Within PBE+D3(BJ), the antifluorite rubidium selenide (111) surface (space group Fm-3m) (film 18.4 angstroms in thickness) is found to have an electron affinity (EA) of 1.22 eV.
the yttrium niobate (100) surface (space group P21) (film 10.2 angstroms in thickness) was studied in PBEsol, where its electron affinity (EA) equals 4.07 eV.
Within rev-vdW-DF2, a sheet of MoSeTe (space group P-3m1) (3 layers) (remark: doubtful) is found to have an electron affinity (EA) of 4.62 eV.
the HfMoN2 (11-20) surface (space group P-6m2) (film 4.4 angstroms in thickness) was studied in PBE, where its electron affinity (EA) equals 3.39 eV.